rev-vdW-DF2 gives AlH3(N(CH3)3) adsorbed on Al-terminated Al3Ta(110) precovered with 3.6 N(CH3)2 per nm² (1.4 nm² surface supercell) (remark: an adsorbed state may be short-lived) a d(Al–N) in the adsorbate of 2.05 Å, a d(C–N) in the adsorbate of 1.48 Å and a d(Al–H) in the adsorbate of 1.61 Å.

rev-vdW-DF2 predicts that Al(dmap)(CH3) adsorbed on Al-terminated θ-CuAl2(001) precovered with 10.9 O per nm² (1.83 nm² cell, dmap: 1-dimethylamino-2-propoxide) (remark: the surface itself rearranges; the layer rearranges into a lower form than its reference) has a d(Al–N) in the adsorbate of 2.27 Å and a d(C–N) in the adsorbate of 1.48 Å.

rev-vdW-DF2 predicts that Al(N(CH3)2)(acac) adsorbed on Al/Ir-terminated IrAl(110) (acac: acetylacetonate) has a d(Al–N) in the adsorbate of 1.93 Å and a d(C–N) in the adsorbate of 1.48 Å.

rev-vdW-DF2 predicts that Al(CH3CH(CH2)CH3)2(Me-amd) adsorbed on Al-terminated RuAl(100) (Me-amd: N,N'-dimethylacetamidinate) has a d(Al–N) in the adsorbate of 2.25 Å and a longest C-N bond length in the adsorbate of 1.48 Å.